Formula; Case; Method; Remark; Δ_subE_ZPE [kJ mol⁻¹]
crystalline BiCl3; molecular crystal, space group Pnma; rev-vdW-DF2; "this method missed its lab check on differences between like compounds; the crystal's bond lengths may be wrong, to judge by measurements"; -2.1
solid Ta(NtBu)(NMe2)3; molecular crystal (hypothetical), prototype: Nb analogue, space group: R-3, f.u. per primitive cell: 2, disorder: approximated by an ordered model; rev-vdW-DF2; this method missed its lab check on differences between like compounds; -3.5
crystalline HfBr4; molecular crystal, space group Pa-3, 8 formula units per primitive cell, hypothetical packing copied from the Ti analogue; rev-vdW-DF2; "this method missed its lab check on differences between like compounds; the real compound may be bridged, and far less volatile"; -1.2
sublimation 1/2 In2(C6H12NO)2(Me)4(s) → InC8H18NO(g) (C6H12NO has SMILES CC([O-])=NC(C)(C)C); molecular crystal, space group P-1, hypothetical packing copied from the Al analogue; rev-vdW-DF2; this method missed its lab check on differences between like compounds; -3.4
solid Sn(C6H11S)4 (C6H11S has SMILES [S-]C1CCCCC1); molecular solid, P42/n, 2 f.u. per primitive cell; rev-vdW-DF2; this method missed its lab check on differences between like compounds; -1.6
sublimation reaction 2 BiI3(s) → Bi2I6(g); layered solid with R-3 symmetry and 2 formula units per primitive unit cell; rev-vdW-DF2; this method missed its lab check on differences between like compounds; -1.7
solid V(NMe2)4; molecular solid, P-1, 4 f.u. per primitive cell; rev-vdW-DF2; this method missed its lab check on differences between like compounds; -3.7
solid Ni(C4H7N2O2)2 (C4H7N2O2 has SMILES CC(=N[O-])C(C)=NO); molecular crystal, space group C2/c; rev-vdW-DF2; "this method missed its lab check on differences between like compounds; the crystal has an imaginary mode"; -4.9